First-principles data

Q: What does HSE06 hybrid DFT give for Mg2TaIn [P4/mmm]?
A: The calculated band gap is 0.00 eV.

Task: estimate the PBEsol+DMFT result for Mn3V2O8 [#2] (in the Zn3V2O8 lattice).
Answer: largest lasting moment of a d shell in the paramagnet 4.765 μB and largest instantaneous moment of a d shell 4.790 μB

Q: What does DFT (PBEsol) give for CrAl2Ga2 [Fmmm]?
A: The elastic Debye temperature is 497.4 K.

Q: What does PBEsol+SOC give for V7Ir [#139]?
A: The density of states within about 0.2 eV of the Fermi level is 0.900 states/eV per atom.